Formula  Symmetry  System  Functional  Remark  Result  measured
In2Al3P2As3  R3m  (11-20) surface, 4.0 Å film  DFT-LDA  -  mean distance to the nearest neighbour 2.385 Å; distance between the film's outermost nuclei 2.865 Å; shortest distance between two atoms 2.277 Å  -
In<sub>4</sub>As<sub>3</sub>N  P-43m  -  GGA-PBE  -  density 5.650 g/cm³; mean distance to the nearest neighbour 2.424 Å; lattice constant a 5.898 Å; mean distance from N to its 4 nearest neighbours 2.285 Å; mean distance from As to its 4 nearest neighbours 2.656 Å  -
Mn3Sn  P63/mmc  -  SevenNet-l3i5 (machine-learned potential)  -  formation energy 0.11 eV per atom  -
Mg<sub>3</sub>P<sub>2</sub>  P-3m1  (11-20) face, 6.2 Å film  GGA-PBE  doubtful: it includes the strain energy of another functional's geometry  surface energy 0.88 J/m²  -
galena (PbS)  Fm-3m  arsenic-on-sulfur substitution, 1 in 16  GGA-PBE  -  lattice constant a 6.006 Å; mean distance from the doped site to its 6 nearest neighbours 2.999 Å; change in volume per atom -0.117 %  -
SnSiC<sub>2</sub>  P3m1  indium-on-tin substitution (site 2 of 3), 1 in 9  GGA-PBE  -  substitution energy 1.06 eV  -
alpha-PbO2-type TiO<sub>2</sub>  -  (010) face, 11.0 Å film  GGA-PBEsol  -  electron affinity 4.48 eV  TiO2 (rutile, P42/mnm): electron affinity = 3.9 eV (approximate)
IrCoAl4  P4/mmm  neutral Ir vacancy, 24-atom cell  DFT-LDA  -  density of states within about 0.4 eV of the Fermi level 0.418 states/eV per atom  -